Calculated properties

Task: estimate the LAK ΔSCF on r2SCAN geometries result for an O atom (neighbours Ga at 1.81 Å (which has 4 O), Ga at 1.85 Å (4 O), Zn at 1.96 Å (4 O)) in low-density a-InGaZnO<sub>4</sub> model with ρ = 4.75 g·cm⁻³ (pristine structure from quench run 5) (remark: not checked against measurements; a learned potential made the glass).
Answer: core-level O 1s binding-energy shift (relative to its element's mean in the defect-free film) 0.35 eV